At the HISS level, the (001) face of orthorhombic CaGeO₃ perovskite (5.3 Å film) shows an IP of 6.8 eV.
According to LDA, a freestanding sheet of CoSbS₃ in C2/m, #12 (1 layer) has an IP of 5.4 eV.